Simulation summary

Hf19Os25Ga11 (I4) by r²SCAN => volume 16.1 Å³/atom
AlGeLaTe (#164) by r2SCAN+rVV10 => volume 29.1 Å³/atom